Calculated properties

Compound, System, Method, Remark, Result
melt-quenched amorphous InGaZnO4 (quench rate 270 K/ps), "Zn atom (neighbours O at 1.95, 2.01 and 2.04 Å; H at 1.59 Å; nearest metal Zn at 2.71 Å; 1.59 Å from the defect) at interstitial H (charge -1; as H on metal; nearest metals Zn at 1.6 Å, Zn at 2.0 Å, In at 2.7 Å, Ga at 2.8 Å and Zn at 3.1 Å)", HSE06 ΔSCF on r2SCAN geometries, "not checked against measurements; a learned potential made the glass; usually not the lowest form at this charge; includes a lasting rearrangement of the glass; without the cell's charged background, about 0.2 eV higher per unit of positive charge", Zn 2p core-level shift (CLS) from the mean Zn binding energy in the pristine film -0.21 eV
amorphous indium gallium zinc oxide with an atomic ratio of In:Ga:Zn = 5:1:6, "Zn atom (with a share of the trapped electrons; neighbours O at 1.90, 1.93 and 2.05 Å; nearest metal In at 2.64 Å; 4.1 Å from the defect) at interstitial H (charge -1; as a hydroxyl; nearest metals Zn at 2.1 Å, In at 2.4 Å, Zn at 2.5 Å, Zn at 2.6 Å and Zn at 2.9 Å)", LAK ΔSCF on r2SCAN geometries, "not checked against measurements; a learned potential made the glass; the structure isn't a minimum in HSE06; it may ionize in a larger cell; metals trap two of the electrons, and in HSE06 such forms are almost never as stable as charge +1; includes a lasting rearrangement of the glass; without the cell's charged background, about 0.2 eV higher per unit of positive charge", Zn 2p core-level shift (CLS) from the mean Zn binding energy in the pristine film -0.42 eV
zinc monoxide, "substitutional F impurity at the O site neighboring an O vacancy defect (F_O–Vac_O), charge +1, atom: Zn with 2 O at 1.97 Å, 1 F at 2.32 Å and 1 Zn at 2.69 Å, 1.6 Å from the defect", PBEsol ΔSCF on r2SCAN geometries, "such values missed their lab check, which had only other elements", Zn 2p core-electron binding energy shift (ΔCEBE) relative to the pristine lattice 1.21 eV
amorphous ternary oxide containing indium and zinc in a mole ratio of 1 to 2, "Zn atom (with a share of the trapped electrons; neighbours O at 1.95, 1.96 and 2.07 Å; nearest metal In at 2.58 Å; 3.04 Å from the defect) at interstitial H (charge -1; as a hydroxyl; nearest metals Zn at 2.3 Å, Zn at 2.4 Å, Zn at 2.5 Å, In at 2.8 Å and Zn at 3.0 Å)", LAK ΔSCF on r2SCAN geometries, "not checked against measurements; a learned potential made the glass; metals trap two of the electrons, and in HSE06 such forms are almost never as stable as charge +1; without the cell's charged background, about 0.2 eV higher per unit of positive charge", Zn 2p core-level shift (CLS) from the mean Zn binding energy in the pristine film -0.10 eV
amorphous indium gallium zinc oxide with an atomic ratio of In:Ga:Zn = 1:1:2, "Zn atom (with a share of the trapped electrons; neighbours O at 2.00, 2.18 and 2.19 Å; nearest metal In at 2.56 Å; 1.62 Å from the defect) at an O vacancy holding one H (charge -1; as H on metal; the missing O was bonded to 1 In and 2 Zn; nearest metals Zn at 1.6 Å, Zn at 1.9 Å, In at 2.0 Å, Zn at 3.0 Å and Zn at 3.1 Å)", LAK ΔSCF on r2SCAN geometries, "not checked against measurements; a learned potential made the glass; it may ionize in a larger cell; metals trap two of the electrons, and in HSE06 such forms are almost never as stable as charge +1; without the cell's charged background, about 0.2 eV higher per unit of positive charge", Zn 2p core-level shift (CLS) from the mean Zn binding energy in the pristine film -0.05 eV
amorphous ternary oxide containing gallium and zinc in a mole ratio of 1 to 5, metal with a share of the trapped electrons at interstitial H (charge -1; with two electrons trapped on metals), LAK ΔSCF on r2SCAN geometries, "not checked against measurements; a learned potential made the glass; without the cell's charged background, about 0.2 eV higher per unit of positive charge; some sites may ionize in a larger cell; most sites include a lasting rearrangement of the glass; most sites are probably less stable than at charge +1", "site-averaged Zn 2p CLS (12 Zn sites, site BE minus mean Zn BE in the defect-free film) -0.17 eV; minimum Zn 2p core-level binding-energy shift over 12 Zn sites (relative to the Zn mean in the defect-free film) -0.90 eV; Zn 2p chemical shift with respect to the average Zn 2p binding energy in the defect-free film, highest of 12 sites where that atom is zinc 0.23 eV; average Zn 2p binding energy shift of the 3 Zn atoms coordinated by 2 O, with respect to the Zn average in the defect-free film 0.20 eV; average Zn 2p binding energy shift of the 9 Zn atoms coordinated by 3 O, with respect to the Zn average in the defect-free film -0.30 eV"
amorphous indium gallium zinc oxide with an atomic ratio of In:Ga:Zn = 3:1:2, "Zn atom (neighbours O at 1.93, 1.93, 2.05 and 2.15 Å; nearest metal In at 3.10 Å), defect-free quenched configuration #3", r2SCAN ΔSCF, not checked against measurements; a learned potential made the glass, Zn 2p core-level shift (CLS) from the mean Zn binding energy in the pristine film 0.16 eV
amorphous ternary oxide containing indium and zinc in a mole ratio of 1 to 3, "Zn atom (neighbours O at 1.92, 1.95 and 1.99 Å; H at 1.61 Å; nearest metal Zn at 2.50 Å; 1.61 Å from the defect) at an O vacancy holding one H (charge +1; as H on metal; the missing O was bonded to 1 In and 3 Zn; nearest metals Zn at 1.7 Å, In at 2.1 Å, Zn at 2.2 Å, Zn at 2.5 Å and Zn at 3.1 Å)", LAK ΔSCF on r2SCAN geometries, "not checked against measurements; a learned potential made the glass; without the cell's charged background, about 0.2 eV higher per unit of positive charge", Zn 2p core-level shift (CLS) from the mean Zn binding energy in the pristine film 0.16 eV